Within HSE, VO₂(B) (space group No. 12) is found to have a calculated minimum direct energy gap of 1.31 eV.

Within HSE, thallium barium niobium chloride (Tl₂BaNbCl₈) (space group No. 10) is found to have a maximum absolute site-projected moment within Nb spheres of 0.63 μB.